Formula	Symmetry	System	Method	Combined contribution of all hafnium atoms to the net spin magnetisation [electrons]	Combined contribution of all manganese atoms to the net spin magnetisation [electrons]	Combined contribution of all oxygen atoms to the net spin magnetisation [electrons]
monoclinic HfO2	P2_1/c, No. 14	point defect Mn_Hf, net charge -1, spin quantum number 2, approx. C1 local symmetry	PBEsol on HSE06 geometries	0.06	3.68	0.26